DFT results

crystal; system; theory; remark; lower limit of log10 of the uptake rate on oxidised Co over that on SiO2 at 250 °C; lower limit of log10 of the uptake rate on oxidised Co over that on SiO2 at 350 °C; upper limit of log10 of the uptake rate on oxidized Co over that on SiO2 at 250 °C; upper limit of log10 of the uptake rate on oxidized Co over that on SiO2 at 350 °C
wurtzite CoO(0001) with 5.7 bridging OH per nm² (a model of cobalt's native oxide) versus amorphous SiO2 with 4.1 OH per nm²; "initial uptake of tricarbonyl(trimethylenemethane)ruthenium after the inhibitor acetylacetone (enol) (100 Pa; a full layer wherever it stays), precursor at 10 Pa"; transition-state theory on HSE06-D3(BJ)//r2SCAN+rVV10 (no better than guessing on published processes); "r2SCAN+rVV10 missed its lab check on sticking probabilities; first steps on ideal surfaces, not a film's selectivity; one patch of a glass that a learned potential made; the limits are for a further step that takes 1 s or no time; the reference surface relaxed to a lower form; the slab has a lower form; this approach missed its lab check on selectivity; uptake on oxidised Co is rough"; -17.7; -14.7; -15.4; -10.7